Calculated properties

We ran r²SCAN on Ba3Ga2Pb2 (space group Immm) and found that its average volume of barium atoms by Bader partitioning is 32.6 Å^3, its average volume of gallium atoms by Bader partitioning is 29.1 Å^3 and its average volume of lead atoms by Bader partitioning is 48.5 Å^3. When Rb3Sc2HfTe6 (space group C2/m) is calculated with r2SCAN+rVV10, the average volume of rubidium atoms by Bader partitioning is 28.8 Å^3, the average volume of scandium atoms by Bader partitioning is 12.3 Å^3, the average volume of hafnium atoms by Bader partitioning is 15.7 Å^3 and the average volume of tellurium atoms by Bader partitioning is 44.9 Å^3.